Q: What does PET-MAD-S 1.6 (machine-learned potential) give for WC-type molybdenum monocarbide (pressure: 10 GPa)?
A: The ΔH relative to the NiAs structure type is -224.5 meV per atom.